| compound | symmetry | system | functional | work function [eV] |
|---|---|---|---|---|
| Ba2SrCa | F-43m | (110) surface, 6.6 Å film | DFT-PBEsol | 2.48 |